formula & case & method & remark & segregation energy vs. lowest-energy bulk site in Mo (E_seg < 0: bound) [eV] \\
\hline
interstitial O at the asymmetric 40.5° grain boundary (5 -14 3)/(-5 -13 6) (Σ23) in bcc Mo & site ranked 8 of 86 from the most stable by a learned potential, 0.66 solute atoms per nm² & DFT (PBEsol) & not checked against measurements & -2.04 \\